Simulation summary

trigonal tungsten tin telluride WSnTe4 [P3m1]
functional: PET-OMat-S (machine-learned potential)
remark: doubtful: it includes the strain energy of another functional's geometry
formation energy: 0.09 eV per atom

rhombohedral Ba3Cd3SiGe2 [R32]
functional: PBE
density: 5.467 g/cm³
mean distance to the nearest neighbour: 2.996 Å
lattice constant a: 8.077 Å
lattice constant c: 14.88 Å
mean distance from the Cd site to its 3 nearest neighbours: 2.693 Å